Calculated properties

Task: estimate the LDA on r2SCAN+rVV10 geometries result for a freestanding (100)-oriented tetragonal ZrO2 (P42/nmc) thin film with a thickness of 8 cation layers (indexed with a = 3.6 Å, b = 3.6 Å, c = 5.2 Å, coverage of 3 H2O per 37 Å² on each surface) (remark: the same calculation in r2SCAN+rVV10 missed its lab check).
Answer: surface energy γ (mean of both faces, relative to the crystal and free H2O at 0 K) -0.46 J/m2

Task: estimate the r2SCAN on r2SCAN+rVV10 geometries result for an unsupported 4-cation-layer (011) slab cleaved from ferroelectric o-Hf0.5Zr0.5O2 (Pca21) (polar along c, Hf and Zr ordered in alternate layers, positive face carrying 1 extra OH⁻ and negative face 1 extra H⁺ per 37 Å²) (remark: not checked against measurements).
Answer: surface energy γ (mean of both faces, relative to the crystal and free H2O at 0 K) 1.08 J/m2, energy above the monoclinic bulk (space group P21/c), with H2O referenced to the free molecule at 0 K 686.0 meV per cation, ΔE_bulk of the parent phase relative to the m-phase (P21/c) 54.6 meV per cation and E_ads per charge pair put on the faces of the bare film by taking up H2O (negative if favourable) -3.269 eV

Q: What does optB88-vdW//rev-vdW-DF2 give for a (011)-oriented surface of nickel silicide Ni2Si in Pnma (outer planes as cut: Si2/Si2/Ni2/Ni2 at depths of 0.0/0.9/1.1/1.9 Å, axes: 5.0 × 3.7 × 7.0 Å) (remark: not checked against measurements)?
A: The surface energy γ (at mid-range chemical potentials) is 2.18 J/m2.

Q: What does LDA on r2SCAN+rVV10 geometries give for free-standing wz-ZnO(11-20) (bulk space group P6_3mc, thickness of 10 cation layers) (with 1 adsorbed H2O per face in a 29 Å² surface unit cell) (remark: the same calculation in r2SCAN+rVV10 missed its lab check)?
A: The surface energy γ (mean of both faces, relative to the crystal and free H2O at 0 K) is 0.30 J/m2 and the adsorption energy per H2O relative to the bare film (negative if favorable) is -1.660 eV.

Task: estimate the HSE06 on r2SCAN+rVV10 geometries result for an m-HfO2 (100) slab in vacuum (P21/c, 6 cation layers) (under -3% biaxial strain, clean surfaces) (remark: not checked against measurements).
Answer: surface energy γ (mean of both faces, relative to the equally strained crystal) 1.91 J/m2, energy relative to the unstrained bulk monoclinic (P21/c) phase 596.2 meV per cation, bulk energy difference ΔE (equally strained parent crystal minus unstrained monoclinic P21/c) 88.5 meV per cation and magnitude of the vacuum-level step across the film 0.00 eV

Q: What does optB88-vdW//rev-vdW-DF2 give for the (011) surface of TiSi in Pnma (outer planes as cut: Ti2/Ti2/Si2/Si2 at depths of 0.0/0.7/1.5/2.1 Å, axes: 6.5 × 3.6 × 5.0 Å) (remark: not checked against measurements)?
A: The surface energy γ (at mid-range chemical potentials) is 3.18 J/m2.

Task: estimate the r2SCAN+rVV10 result for a free-standing α-Al2O3(0001) slab (corundum, R-3c) with 8 cation layers (indexed with a = 4.8 Å, b = 4.8 Å, c = 13.0 Å, coverage of 3 H2O per 20 Å² on each surface) (remark: this method missed its lab check).
Answer: surface energy γ (mean of both faces, relative to the crystal and free H2O at 0 K) -0.74 J/m2 and adsorption energy per H2O relative to the bare film (negative if favorable) -1.175 eV

Task: estimate the DFT (PBEsol) result for a (132)-oriented surface of nickel silicide NiSi2 (CaF2 type, unreconstructed, vicinal of (111), intact Si-Ni-Si terrace layer, 3rd lowest-energy edge (PBEsol, midpoint μ), min. CN = 4 at Ni, ΔN_Si = −1 per period vs. bulk + terraces) (remark: not checked against measurements).
Answer: surface energy γ (chemical potentials midway between the pure elements' limits) 1.55 J/m2

Q: What does r2SCAN+rVV10//rev-vdW-DF2 give for the (101) surface of Al3Ti in I4/mmm (outer planes as cut: Ti/Al/Al/Al at depths of 0.0/0.9/1.8/2.6 Å, axes: 3.8 × 3.8 × 8.6 Å) (remark: not checked against measurements)?
A: The surface energy γ (at mid-range chemical potentials) is 2.97 J/m2.

Task: estimate the r2SCAN on r2SCAN+rVV10 geometries result for a freestanding (101)-oriented rutile SnO2 (P42/mnm) film 6 cation layers thick (with 3 adsorbed HF per face in a 27 Å² surface unit cell) (remark: not checked against measurements).
Answer: surface energy γ (mean of both faces, relative to the crystal and free HF at 0 K) -1.03 J/m2, relative energy (bulk P42/mnm rutile plus free HF at 0 K taken as zero) -290.2 meV per cation and adsorption energy per HF relative to the bare film (negative if favorable) -1.555 eV

Q: What does PBEsol on r2SCAN+rVV10 geometries give for an isolated slab of 8 cation layers cleaved from bulk Fm-3m fluorite CeO2 parallel to (111) (pristine surface) (remark: not checked against measurements)?
A: The surface energy γ (mean of both faces) is 0.83 J/m2, the energy relative to the bulk cubic (fluorite, Fm-3m) phase is 164.5 meV per cation and the magnitude of the vacuum-level step across the film is 0.00 eV.

Q: What does HSE06 on r2SCAN+rVV10 geometries give for a free-standing (100) film of 6 cation layers cut from body-centred tetragonal (P42/mnm) AlN (indexed on a 5.3 × 5.3 × 3.1 Å cell, bare) (remark: not checked against measurements)?
A: The surface energy γ (mean of both faces) is 1.67 J/m2, the energy relative to bulk wurtzite (P63mc) is 349.6 meV per cation, the energy of the crystal that it was cut from relative to the bulk wurtzite (P63mc) phase is 66.8 meV per cation and the magnitude of the vacuum-level step across the film is 0.00 eV.

Task: estimate the LDA on rescaled PBEsol geometries result for the (110) surface of Nb in Im-3m (unreconstructed) (remark: not checked against measurements).
Answer: surface energy γ 2.38 J/m2
In the lab, Nb (Im-3m) shows a mean surface energy of 2.1 J/m² (high temperature, near melting point).

Q: What does HSE06 on r2SCAN+rVV10 geometries give for a free-standing slab model of the anatase (I41/amd) TiO2 (110) surface containing 4 cation layers (pristine surface) (remark: not checked against measurements)?
A: The surface energy γ (mean of both faces) is 1.06 J/m2 and the magnitude of the vacuum-level step across the film is 0.00 eV.

Q: What does r2SCAN+rVV10//rev-vdW-DF2 give for a (021)-oriented surface of zirconium silicide ZrSi2 in Cmcm (outer planes as cut: Zr/Zr/Si/Si at depths of 0.0/0.3/0.9/1.3 Å, axes: 3.7 × 14.8 × 3.7 Å) (remark: not checked against measurements)?
A: The surface energy γ (at mid-range chemical potentials) is 2.75 J/m2.

Task: estimate the LDA on rescaled PBEsol geometries result for the (40-41) surface of Ru in P63/mmc (unreconstructed, terrace ending in a close pair of planes, vicinal to (10-10), second lowest-energy edge termination in PBEsol, whose least coordinated atom is Ru with 6 neighbours) (remark: not checked against measurements).
Answer: surface energy γ 3.82 J/m2

Task: estimate the r2SCAN+rVV10//rev-vdW-DF2 result for a (210)-oriented surface of intermetallic NiAl in Pm-3m (outer planes as cut: Al/Ni/Al/Ni at depths of 0.0/0.6/1.3/1.9 Å) (remark: not checked against measurements).
Answer: surface energy γ (at mid-range chemical potentials) 2.23 J/m2